DFT results

Calculations on the fcc Ir(111)/hcp Ti(0001) (2 atomic layers)/fcc Ir(111) stack (bottom-to-top order, 16:13:16 commensurate interface supercell (surface cells per layer), max. strain 1.8%, layer-to-layer twist of close-packed rows 14°, then 14°, top and bottom electrodes aligned) with GGA-PBEsol (remark: the same calculation in r2SCAN missed its lab check; an idealized interface; a layer is distorted or partly rebuilt; a lower structure may exist) yield a work of adhesion (between the lower Ir and the Ti) of 5.58 J/m² and a work of adhesion (between the Ti and the upper Ir) of 5.69 J/m².
With ωB97X-D3(BJ), we obtain for gaseous Hacac (name: acetylacetone (enol)) a O-H bond length of 1.008 Å.
Calculations on Co_Zn in wurtzite zinc(II) oxide (space group P6₃mc, no. 186) (charge 0, spin 3/2, about C3v symmetry, nucleus: O with 4 Zn at 1.97 to 1.98 Å, 3.22 Å from the atom with the most spin) with r2SCAN on HSE06 geometries yield a quadrupole coupling eQVzz/h of ¹⁷O of 0.07 MHz and a net spin on the atom (in its Voronoi cell) of 0.002 electrons.
With HSE06+rVV10 on r2SCAN+rVV10 geometries, we obtain for single Ru atom on freestanding pristine monolayer 1T-HfS₂ (remark: not checked against measurements; assumes that the spin changes freely) a barrier to pass through the sheet from where it lands of 2.81 eV.
Calculations on the gas-phase reaction GeCl3(OtBu) → GeCl2(OtBu) + Cl with ωB97M(2)//PBE0-D3(BJ) yield a bond dissociation enthalpy at 298 K of 382.0 kJ/mol.
With ωB97M-V without VV10//ωB97X-D3(BJ), we obtain for gaseous ClCO (name: chloroformyl radical) a dipole moment of 0.62 D.
With rev-vdW-DF2, we obtain for (3-aminopropyl)triethoxysilane adsorbed on bare Ru(0001) (molecular adsorbate, areal density 0.63 nm⁻²) a shortest bond from adsorbate N to surface Ru of 2.25 Å.
With r2SCAN+rVV10, we obtain for t-Hf₀.₅Zr₀.₅O₂:Ga (P42/nmc) with 6.25% Ga on the cation sublattice and 1.56% charge-compensating V_O on the O sublattice (film constrained in plane to the (111) net of the polar phase, biaxially strained by +1%, own lowest-energy orientation, alloy modeled by one Hf₁₅Zr₁₅Ga₂O₆₃ SQS) (remark: the tetragonal cell is distorted, and is tetragonal only on average) a mean Bader charge of Ga of 1.99 e, a mean Bader charge of Hf of 2.73 e, a mean Bader charge of Zr of 2.69 e and a mean Bader charge of O of -1.35 e.
With rev-vdW-DF2, we obtain for the reaction cyclo[CCCHCHCH]* → CCHCHCHC* on Mo/Si-terminated tetragonal MoSi2(110) (remark: this method missed its lab check; a much lower path may exist) an activation barrier from the adsorbed reactant of 1.97 eV.
Calculations on GaMe3 adsorbed on chlorinated monoclinic HfO2(-111), with 2.3 terminal Cl and 6.9 bridging Cl per nm² (coverage 0.76 per nm², intact) with r2SCAN+rVV10 (remark: not checked against measurements) yield an adsorption energy (negative if bound) of -0.51 eV.
Calculations on the reaction NiF₃(g) → NiF₂(g) + F(g) with r2SCAN-D4//ωB97X-D3(BJ) (remark: not checked against measurements) yield a bond dissociation energy at 0 K of 2.51 eV.
Calculations on a 3C-SiC crystal (F-43m) with 3.0×10²¹ gallium atoms per cubic centimeter incorporated on 6.25% of its silicon sites (periodically repeated neutral dopants, lattice constants fixed at the undoped r2SCAN values, no SOC) with TASK on r2SCAN geometries (remark: not checked against measurements) yield a Fermi level below the valence band edge (undoped host with as many holes in rigid bands) of 0.274 eV and a density of states at the Fermi level (undoped host with as many holes in rigid bands) of 1.5e+22 per eV per cm³.
With transition-state theory on r2SCAN+rVV10, we obtain for one NO molecule in hydrogenated amorphous silicon, with 10% H (modelled as H12Si108) (remark: not checked against measurements; a learned potential made the glass; the search can miss sites where the gas takes an electron or reacts; for the intact gas, which may also react with the glass; may be too low, as a cell with no path isn't counted; uncertain by an order of magnitude or more; a real film may be far more permeable; in some cells the gas reacts beyond the saddle) a log10 of the permeability in mol/(m s Pa) (dilute gas, 25 °C, median from one cell) of -36.5, a log10 of the permeability in mol/(m s Pa) (dilute gas, 200 °C, median from one cell) of -28.7 and a log10 of the permeability in mol/(m s Pa) (dilute gas, 400 °C, median from one cell) of -24.7.
With rev-vdW-DF2, we obtain for the reaction CH3CH2CH3* → CH3CH2CH2* + H* on Ni/Si-terminated NiSi(111) (remark: not checked against measurements) a reaction energy (each species adsorbed separately) of -0.87 eV.
With r²SCAN, we obtain for an O atom (bonded to 2 In and 1 Ga; 3.32 Å from the defect) at an O vacancy (charge +2; the missing O was bonded to 1 In and 2 Ga; nearest metals Ga at 1.9 Å, Ga at 2.0 Å, In at 2.4 Å, Ga at 3.3 Å and Ga at 3.5 Å) in amorphous InGaZnO4 of low density (4.75 g/cm³) (remark: such values missed their lab check; a learned potential made the glass) a quadrupole coupling C_Q of ¹⁷O of 4.52 MHz and a field-gradient asymmetry η of 0.50.
Calculations on a metal with a share of the trapped electrons at interstitial H (charge -1; with two electrons trapped on metals) in amorphous In-Ga-Zn-O (In:Ga:Zn = 1:3:2) with HSE06 on r2SCAN geometries (remark: such values missed their lab check, which had only other elements; a learned potential made the glass; some sites may ionize in a larger cell; some sites include a lasting rearrangement of the glass; most sites are probably less stable than at charge +1) yield a size of the quadrupole coupling C_Q of ¹¹⁵In (mean over 14 sites where that is In) of 336 MHz, a size of the quadrupole coupling C_Q of ¹¹⁵In (lowest of 14 sites where that is In) of 205 MHz, a size of the quadrupole coupling C_Q of ¹¹⁵In (highest of 14 sites where that is In) of 539 MHz, a scatter (1σ) of the size of the quadrupole coupling C_Q of ¹¹⁵In (over 14 sites where that is In) of 107 MHz, a size of the quadrupole coupling C_Q of ¹¹⁵In (mean over the 5 sites where it's bonded to 3 O) of 304 MHz and a size of the quadrupole coupling C_Q of ¹¹⁵In (mean over the 6 sites where it's bonded to 4 O) of 375 MHz.
With GGA-PBEsol, we obtain for Zn-Ge co-doped wurtzite AlN with 16.7% Zn and 16.7% Ge on the cation sites (zero external stress, random alloy modelled by one Al₃₂Zn₈Ge₈N₄₈ SQS) (remark: the same calculation in r2SCAN+rVV10 missed its lab check) an electromechanical coupling kt² of 3.9 %.
With transition-state theory on r2SCAN+rVV10, we obtain for the reaction NH3(g) + H* → NH2* + H2(g) (exchange with a surface group; the molecule's H atom bonds to the surface group's H atom, and the rest of the molecule stays on the surface) at a surface Al atom on H-covered AlN(0001) (H on three top atoms in four, 1.00 nm² cell) (remark: not checked against measurements) a log10 of the rate constant of crossing the barrier in s⁻¹ (from the adsorbed state, 1100 °C) of 8.2, a log10 of the rate constant of crossing the barrier in s⁻¹ (from the adsorbed state, 1350 °C) of 9.0 and a log10 of the rate constant of crossing the barrier in s⁻¹ (from the adsorbed state, 1600 °C) of 9.6.
Calculations on the gas-phase addition MoOCl4 + H2O → Mo(OH)2Cl4 with PBE0-D3(BJ)//ωB97X-D3(BJ) (remark: not checked against measurements) yield a reaction enthalpy at 298 K of 50.9 kJ/mol.
Calculations on the etch step (*O)3Si(SH) + H2O(g) → (*O)2Si(OH)(SH) + *OH (H2O breaking the Si-O back bond) on α-cristobalite SiO₂(101) surface with 4.9 single silanols/nm² (1.63 nm² slab model) with HSE06-D3(BJ)//r2SCAN+rVV10 (remark: not checked against measurements) yield an adsorption energy before reaction (negative if bound) of -0.56 eV, a reaction energy (from the separated reactants to the product) of 0.93 eV and a reaction energy (from the separated reactants to the product, at the best site found) of -0.06 eV.
With DD-r2SCAN, we obtain for Rh_Si in beta-silicon nitride (spin magnetic moments of 0 and 1 μB in charge states +1 and 0, respectively) (remark: such barriers missed their lab check, and real ones can be far lower) a classical capture barrier from the configuration-coordinate curves (hole capture at charge 0) of 0.27 eV and a Marcus capture barrier (hole capture at charge 0) of 0.21 eV.
Calculations on gaseous Ir(hfac)(C2H4)2 (from the crystal with space group Pnma, 4 formula units per primitive cell, hypothetical packing copied from the Rh analogue) with r2SCAN on an unrelaxed geometry taken from a crystal yield an energy of the S = 1 state relative to the S = 0 state of 224 kJ/mol.
Calculations on zinc blende Al0.67Sc0.33N with B on 2.08% of the cation sites (stress-free, one quasi-random Al31Sc16BN48 cell) with r2SCAN+rVV10 (remark: not checked against measurements) yield an energy relative to the wurtzite phase of 110.5 meV per formula unit.
With PBE0-D3(BJ)/SMD//B3LYP-D4 with 12 explicit outer waters, we obtain for the complex formation equilibrium [Bi(H₂O)₈]³⁺ + HPO₄²⁻ ⇄ [Bi(H₂PO₄)(OH)(H₂O)₄]⁺ + 3 H₂O in aqueous medium (ligand, in any protonation state: phosphate) (remark: the same calculation in ωB97M-V/SMD missed its lab check; the method's mean absolute error on like measurements is 2.2 log units) a log10 of the binding constant at 25 °C of 6.4.